DFT results

[PBEsol] tetragonal AlAg₂Y₃ (P4/mmm, No. 123): compression modulus = 73 GPa
[PBEsol] rhombohedral SnCaNa₂Cl₆ (R3, No. 146): compression modulus = 25 GPa
[PBEsol] orthorhombic W₃Nb₂Ta (Amm2, No. 38): compression modulus = 253 GPa
[r²SCAN+rVV10] orthorhombic ZnSnSeTe (Pmn2₁, No. 31): compression modulus = 18 GPa